Simulation summary

Crystal; Space group; Case; Theory; Remark; Result
wurtzite GaN; P63mc; Ga on N's site, net spin 3 μB at charge +1 and 2 μB at charge 0; HISS; "from an extrapolated curve; such barriers missed their lab check, and real ones can be far lower"; classical capture barrier from the configuration-coordinate curves (electron capture at charge +1) 0.30 eV
monoclinic HfO2; -; Ir_i defect, total magnetization (μB): 0 for q = +3, 1 for q = +2; DD-r2SCAN; "a lower electronic state was found; from an extrapolated curve; such barriers missed their lab check, and real ones can be far lower"; classical capture barrier from the configuration-coordinate curves (electron capture at charge +3) 0.44 eV
α-quartz SiO2; P3221; interstitial Si, net spin 1 μB at charge +3 and 0 μB at charge +2; HISS; "one charge is never the lowest (negative U); an unsure charge correction; such barriers missed their lab check, and real ones can be far lower"; "classical capture barrier from the configuration-coordinate curves (hole capture at charge +2) 0.00 eV; Marcus capture barrier (hole capture at charge +2) 0.00 eV"
beta-Ga2O3; C2/m, No. 12; Cr_Ga defect, on Ga bonded to 6 O at 2.00 Å on average, magnetization 2 μB per cell at charge +1 and 3 μB per cell at charge 0; DD-r2SCAN; such barriers missed their lab check, and real ones can be far lower; "classical capture barrier from the configuration-coordinate curves (electron capture at charge +1) 1.88 eV; Marcus capture barrier (electron capture at charge +1) 2.28 eV"
diamond cubic Si; Fd-3m, No. 227; (V_Si + V_Si) complex, total magnetization (μB): 1 for q = +1, 0 for q = 0; DD-r2SCAN; "may be a broken-symmetry spin state; such barriers missed their lab check, and real ones can be far lower"; "classical capture barrier from the configuration-coordinate curves (hole capture at charge 0) 0.06 eV; Marcus capture barrier (hole capture at charge 0) 0.02 eV"
4H-SiC; P63mc; Hg on Si's site, on the hexagonal site of Si, net spin 3 μB at charge +1 and 2 μB at charge 0; HSE06; such barriers missed their lab check, and real ones can be far lower; "classical capture barrier from the configuration-coordinate curves (hole capture at charge 0) 0.08 eV; Marcus capture barrier (hole capture at charge 0) 0.06 eV"
beta-Si3N4; -; C_i defect, net magnetization 1 μB (q = -3), 0 μB (q = -4), metastable geometry for q = -3; HISS; "one charge is never the lowest (negative U); the same atoms are lower as another defect; an unsure charge correction; such barriers missed their lab check, and real ones can be far lower"; "classical capture barrier from the configuration-coordinate curves (electron capture at charge -3) 0.01 eV; Marcus capture barrier (electron capture at charge -3) 0.03 eV; Marcus capture barrier (hole capture at charge -4) 1.40 eV"
InGaZnO4; P2/m; Au on Ga's site, with its cations ordered, net spin 0 μB at charge 0 and 1 μB at charge -1; HISS; such barriers missed their lab check, and real ones can be far lower; "classical capture barrier from the configuration-coordinate curves (electron capture at charge 0) 0.04 eV; Marcus capture barrier (electron capture at charge 0) 0.03 eV; classical capture barrier from the configuration-coordinate curves (hole capture at charge -1) 0.81 eV; Marcus capture barrier (hole capture at charge -1) 0.42 eV"
wurtzite AlN; -; H_i defect, total magnetization (μB): 1 for q = 0, 0 for q = -1; DD-r2SCAN; "one charge is never the lowest (negative U); such barriers missed their lab check, and real ones can be far lower"; "classical capture barrier from the configuration-coordinate curves (electron capture at charge 0) 0.85 eV; Marcus capture barrier (electron capture at charge 0) 0.99 eV; classical capture barrier from the configuration-coordinate curves (hole capture at charge -1) 0.89 eV; Marcus capture barrier (hole capture at charge -1) 0.38 eV"